| Compound | Symmetry | System | Method | Remark | Result |
|---|---|---|---|---|---|
| monoclinic zirconium(IV) oxide | P2₁/c | defect pair of Zr-site Nb and O-site Cl, charge -1, spin 1/2, on the O site with 3 Zr at a mean 2.09 Å, about C1 symmetry, nucleus: Nb with 6 O at 2.12 to 2.34 Å and 1 Cl at 2.39 Å, part of the defect and with the most spin | r²SCAN on HSE06 geometries | transition-metal guests' couplings missed their lab check; the orbital term is left out, and may be large; in a test radical the isotropic part was over 25% off the all-electron value | axial ⁹³Nb hyperfine coupling b (A∥ = a + 2b) -63.8 MHz |
| reaction Rh(acac)(cod)* → Rh(cyclo[CH2CH2CHCHCH2CHCHCH])(acac)* + H* on Rh(111) precovered with 15.9 Zn per nm² | - | 1.57 nm² cell, acac: acetylacetonate, cod: 1,5-cyclooctadiene | harmonic transition-state theory on r²SCAN+rVV10//rev-vdW-DF2 | the same calculation in rev-vdW-DF2 missed its lab check on clean surfaces' barriers; the slab's lower magnetic state isn't used; may be too fast, as any rise to the separated fragments isn't counted | log10 of the forward rate constant in s⁻¹ (200 °C) -0.1; log10 of the forward rate constant in s⁻¹ (300 °C) 2.2; log10 of the forward rate constant in s⁻¹ (400 °C) 3.9; log10 of the reaction probability per collision from the gas (300 °C) -7.1 |
| α-cristobalite SiO2(101) with 4.9 single silanols per nm² | - | surface O atom (bonded to H and Si, and to Ga of the adsorbate; donating an H bond to O; 0.1 Å below the adsorbate-free surface's top heavy atom) beside the adsorbed product of the step O-GaEt2* + NH3 → O-GaEt(NH2)* + C2H6 (earlier: GaEt3 binds at O-H and loses Et as C2H6), coverage 0.61 per nm² | r²SCAN on r²SCAN+rVV10 geometries | the product may have lower forms | Bader charge of O (ground state) -1.47 e; Bader charge of O (with the core hole, counting its charge) -0.94 e |
| bond-breaking step CH₃CH₂I* → CH₂CH₂I* + H* on oxygen-precovered ruthenium (0001), 9.8 O nm⁻² | - | 1.02 nm² cell | optB88-vdW//rev-vdW-DF2 | the same calculation in rev-vdW-DF2 missed its lab check on clean surfaces' barriers; the barrier may be too high, as the path starts above the reactants' lowest state; the clean surface's value is doubtful | energy of the transition state less that on the clean surface, both relative to the gas 1.36 eV |
| CH₂OH on O-precovered Mo(110) (10.7 O/nm²) | - | 1.12 nm² cell | rev-vdW-DF2 | the layer has a lower arrangement that the search missed | net Bader charge on the adsorbate -0.35 e; work function change on adsorption -0.54 eV; highest harmonic wavenumber of the adsorbate 3499 cm-1 |
| free-standing (101) slab of tetragonal (P42/nmc) ZrO₂ with 6 cation layers | - | indexed on a 3.6 × 3.6 × 5.2 Å cell, bare, doped with 1 Zn for Zr and 1 O vacancy per 45 Å² cell, dopants in the outermost cation layer | r²SCAN+rVV10 | not checked against measurements; the doped film is only metastable | solution energy (taking up wurtzite ZnO and giving off monoclinic ZrO2) 0.440 eV per Zn; change on doping in the vacuum-level step (face near the dopants minus far face) 0.00 eV |
| interstitial Cl atom in the vicinity of the a-HfO₂/a-InGaZn₄O₇ interface | - | 3.2 Å into the amorphous InGaZn4O7 from interface 2, bonded to 3 Hf + 1 In + 1 Zn at charge +3, bonded to 2 Zn at charge -1, Fermi level at the VBM of amorphous InGaZn4O7, against Cl2 molecules | HISS | one site in one model; not converged with the cell's size; not checked against measurements | formation energy (charge +1) -0.15 eV |
| the reaction CpH* → (Cp)* + H* on Al-terminated D023-ZrAl3(110) | - | - | r²SCAN+rVV10//rev-vdW-DF2 | the same calculation in rev-vdW-DF2 missed its lab check | activation barrier from the adsorbed reactant 0.88 eV; energy of the transition state relative to the gas-phase reactant -0.34 eV |
| the aqueous equilibrium [Cr(C2O4)(H2O)4]⁺ ⇌ [Cr(C2O4)(OH)(H2O)3] + H⁺ | - | ligand, in any protonation state: oxalate | ωB97M-V/SMD//B3LYP-D4 with 12 explicit outer waters | this method missed its lab check; the method's mean absolute error on like measurements is 1.6 log units | pKa at 25 °C 4.1; standard Gibbs energy of reaction at 25 °C 23.3 kJ/mol |
| cubic boron monoarsenide | - | defect pair of B-site Si and As on the B site, in its lowest form at each charge | r2SCAN meta-GGA | not checked against measurements | relaxation volume (charge 0) 30.8 Å³; slope of the formation energy with tensile biaxial strain in the (001) plane (charge 0, minimum over orientations) -457 meV/%; slope of the formation energy with tensile biaxial strain in the (001) plane (charge 0, maximum over orientations) -332 meV/%; slope of the formation energy with tensile strain under uniaxial stress along [110] (charge 0, minimum over orientations) -237 meV/%; slope of the formation energy with tensile strain under uniaxial stress along [110] (charge 0, maximum over orientations) -116 meV/% |
| SiH₃SiH₂ on the PF₃-modified Mo₃Si(110) slab (silicon termination, initial PF₃ surface density 3.7 per nm²) | - | 1.35 nm² cell | r²SCAN+rVV10//rev-vdW-DF2 | the same calculation in rev-vdW-DF2 missed its lab check on clean surfaces; the layer rearranges into a higher form than its reference, and a lower one may exist; an adsorbate has partly split | change in adsorption energy from the clean surface (positive if weaker) 0.72 eV |
| cadmium(II) selenide | F-43m | in tension along [100], other stresses relaxed | r2SCAN meta-GGA | - | distance between the Cd-Se neighbours that the load stretches most (at 12.5% tensile strain) 2.687 Å; distance between the Cd-Se neighbours that the load stretches most (at 15% tensile strain) 2.698 Å; distance between the Cd-Se neighbours that the load stretches most (at 17.5% tensile strain) 2.710 Å; distance between the Cd-Se neighbours that the load stretches most (at 20% tensile strain) 2.724 Å; distance between the Cd-Se neighbours that the load stretches most (at 22.5% tensile strain) 2.739 Å; distance between the Cd-Se neighbours that the load stretches most (at 25% tensile strain) 2.756 Å |
| amorphous In-Ga-Zn-O (In:Ga:Zn = 1:4:1) | - | O atom (bonded to 1 In, 2 Ga and 1 Zn; 2.82 Å from the defect) at interstitial H (charge -1; as H on metal; nearest metals Ga at 1.6 Å, Ga at 2.1 Å, In at 3.1 Å, Ga at 3.3 Å and Ga at 3.4 Å) | HSE06 on r²SCAN geometries | such values missed their lab check; a learned potential made the glass; usually not the lowest form at this charge; includes a lasting rearrangement of the glass; the sign means little, as η is near 1 | quadrupole coupling C_Q of ¹⁷O -1.19 MHz |
| wurtzite aluminium nitride | - | defect pair of a native N interstitial and Al-site B, charge +1, spin 1, about Cs symmetry, nucleus: N with 1 N at 1.27 Å, 1 B at 1.62 Å and 1 Al at 2.02 Å, part of the defect and with the most spin | DD-PBE0 on HSE06 geometries | the ground state is unsure | isotropic ¹⁴N hyperfine coupling a 14.8 MHz; axial ¹⁴N hyperfine coupling b (A∥ = a + 2b) 14.4 MHz; net spin on the atom (in its Voronoi cell) 0.834 electrons |
| polar HfO₂ (Pca2_1, No. 29) with 12.5% Y occupancy of the cation positions, the dopants grouped on adjoining sites and 3.12% of the O positions left empty to compensate | - | stress-free, Hf28Y4O62 cell, uniform polarization reversal with oxygen crossing the cation planes, through Pbcm | HSE06 on r²SCAN+rVV10 geometries | not checked against measurements | switching barrier 203.9 meV per formula unit |
| amorphous In-Ga-Zn-O (In:Ga:Zn = 10:1:1) | - | O atom (neighbours Ga at 1.87 Å (which has 4 O), Zn at 2.07 Å (5 O), In at 2.18 Å (5 O), In at 2.18 Å (6 O)), defect-free, quenched sample 5, 1 eV broadening, energy scale calibrated to ZnO's measured peak | r²SCAN with a full core hole | not checked against measurements; a learned potential made the glass | peak cross-section of the O K-edge absorption (1st of 3 peaks) 1.16 Mb; peak cross-section of the O K-edge absorption (2nd of 3 peaks) 0.39 Mb; peak cross-section of the O K-edge absorption (3rd of 3 peaks) 0.41 Mb |